crystal & symmetry & method & remark & energy referenced to the white-tin (A5) structure [meV per atom] \\
\hline
Sn & Fm-3m & revPBE & doubtful: it includes the strain energy of another functional's geometry & 19.20 \\